Calculated properties

formula; space group; system; method; remark; result
loss of one H atom from adsorbed NH3 to the surface, forming NH2* and H*, on Al-terminated Ni2Al3(10-11); -; -; RPBE//rev-vdW-DF2; -; "activation barrier from the adsorbed reactant 0.88 eV; energy of the transition state relative to the gas-phase reactant 0.11 eV"
monoclinic hafnia; -; Lu_Hf-Lu_Hf associate, overall spin moment 1 μB when the defect charge is +1, 0 μB when it is 0; HISS; "the host itself traps this carrier about as well; this method missed its lab check"; "transition level above valence band (+1/0) 0.99 eV; transition level below conduction band (+1/0) 5.59 eV"
h-boron nitride; P6_3/mmc; O_N-O_N associate, at the measured lattice, charge -1, spin 1/2, about C1 symmetry, nucleus: B with 3 N at 1.44 to 1.48 Å, 3.47 Å from the atom with the most spin; hybrid DFT (HSE06); -; "quadrupole coupling eQVzz/h of ¹¹B 3.43 MHz; field-gradient asymmetry η 0.15; net spin on the atom (in its Voronoi cell) 0.033 electrons; net s spin on the atom (in its PAW sphere) 0.002 electrons; net p spin on the atom (in its PAW sphere) 0.019 electrons"
interstitial H near the interface of SiO2 on 4H-SiC(11-20); -; 4.3 Å into the amorphous SiO2 from interface 1, bonded to 1 O at charge +1, bonded to 1 Si at charge -1; hybrid DFT (HSE06); one site in one model; "net spin moment (charge state +1) 0.00 μB; length of the H atom's shortest bond, to O (charge state +1) 0.966 Å; intrinsic atomic orbital (IAO) charge of the H atom (charge state +1) 0.39 e"
S in place of one Sc atom 4.8 Å below the Sc-terminated ScSi(010) surface; -; axes c < a < b, S relaxes off the site; RPBE on rescaled rev-vdW-DF2 geometries; the same calculation in rev-vdW-DF2 missed its lab check on pure metals; substitution energy (S taken from gaseous H2S minus H2, Sc returned to solid Sc) 2.66 eV
cubic yttria; -; Fe_Y, Y sublattice position coordinated by 6 O atoms, mean separation 2.28 Å, total spin magnetization 3 μB (charge state +2), 4 μB (charge state +1); hybrid DFT (HSE06); such values missed their lab check; "relaxation energy (charge +2, from the geometry of charge +1) 1.01 eV; Huang Rhys factor (charge +2, from the geometry of charge +1) 24; effective phonon energy (charge +2, along the +2/+1 configuration coordinate) 37 meV; relaxation energy (charge +1, from the geometry of charge +2) 1.30 eV; Huang Rhys factor (charge +1, from the geometry of charge +2) 34; effective phonon energy (charge +1, along the +2/+1 configuration coordinate) 33 meV"
ferroelectric orthorhombic HfO2 (space group Pca21) with 3.12% of the anion sites occupied by N and 3.12% by H; -; Hf32O60N2H2 cell at its equilibrium lattice parameters; hybrid DFT (HSE06); -; "mean static permittivity (at fixed strain) 20.5; static permittivity along the long axis a (at fixed strain) 18.4; static permittivity along b (at fixed strain) 21.4; static permittivity along the polar axis c (at fixed strain) 21.7"
HfZrO4 (HZO); Pc; H_i-Y_Hf associate, polar orthorhombic phase, Hf and Zr in alternate (001) planes, charge -1, spin 1/2, about C1 symmetry, nucleus: Zr with 7 O at 2.10 to 2.30 Å and 1 H at 2.57 Å, with the most spin; r²SCAN on HSE06 geometries; "hardly checked against measurements for such a metal; this charge is never the stable one; much of the isotropic part may be the PAW potential's error; the isotropic part is numerically unsure by about 3 MHz; the orbital term is left out, and may be large; the isotropic part lacks core polarization; in a test radical the isotropic part was over 25% off the all-electron value"; isotropic ⁹¹Zr hyperfine coupling a 19.9 MHz
the aqueous oxidation of the Ge-Si bond of GeH(SiH3)(OH)-SiH3 (a cluster model of SiGe) by H2O2 with HF; -; 3 further explicit waters, etchant at 1 mol/L, its parts already together, multistep oxidation; ωB97M-V/SMD//B3LYP-D4; "this method missed its lab check; ωB97M-V's barriers for Ge and SiGe are far above those from measured etch rates"; "Gibbs energy barrier at 25 °C (largest rise from the reactants or any minimum reached first) 76.5 kJ/mol; log10 of the Eyring rate per bond in s⁻¹ (25 °C, 1 mol/L of preassociated etchant) -0.6"
amorphous phase of In-Ga-Zn-O with 3:1:2 cation stoichiometry; -; "O atom (bonded to 2 In and 2 Zn; 2.67 Å from the defect) at an O vacancy (charge 0; the missing O was bonded to 3 In and 1 Ga; nearest metals In at 1.9 Å, In at 2.1 Å, In at 2.3 Å, Ga at 2.9 Å and Zn at 3.3 Å)"; DFT (r2SCAN); "not checked against measurements; a learned potential made the glass; with the core hole its sign may differ"; "initial-state O 1s binding-energy shift (relative to its element's mean in the defect-free film) 0.07 eV; initial-state O 1s binding-energy shift (relative to the same atom without the defect) -0.26 eV"
2H-tungsten diselenide; -; V_Se-Nb_W associate, 2H polytype, at the measured lattice, charge -1, atom: W with 5 Se at 2.50 to 2.54 Å and 1 Nb at 3.11 Å, 2.5 Å from the defect; r²SCAN ΔSCF; such values missed their lab check, which had only other elements; "core-level W 4f binding-energy shift (relative to the perfect crystal) -0.53 eV; initial-state part of the W 4f shift (relative to the perfect crystal) -0.47 eV; final-state (screening) part of the W 4f shift (relative to the perfect crystal) -0.06 eV"
In at the Rh/TiN coincidence phase boundary with (111) planes facing each other and Ti-terminated TiN; -; 1 solute per 1.00 nm², 16:13 surface unit cell match, twist angle 13.9°, TiN strain -0.4% and -0.4%; DFT (r2SCAN); "this method missed its lab check; an idealized interface, with no sites tried inside the TiN; the conductor would break within itself first"; "Rice-Wang change in the work of separation per solute atom (negative if embrittling) (solute on the Rh fracture surface) -1.18 eV; change in the work of separation per area (solute on the Rh fracture surface) -0.19 J/m²"